[BEEF-vdW on rev-vdW-DF2 geometries] bare Ir(111), ordered monolayer of the alcohol C18H38O (R-OH → RO* + ½ H2, R = octadecyl), 4.49 molecules per nm², 2 per cell (remark: this kind of calculation missed its lab check; such changes were mostly too negative): change in work function on coating = -1.55 eV
[BEEF-vdW on rev-vdW-DF2 geometries] Ta(110) (clean surface), ordered monolayer of the amine C10H6F17N (R-NH2 → RNH2*, R = 1H,1H,2H,2H-perfluorodecyl), areal density 2.61 nm⁻², 1-molecule supercell (remark: this kind of calculation missed its lab check; such changes were mostly too negative): change in work function on coating = -1.35 eV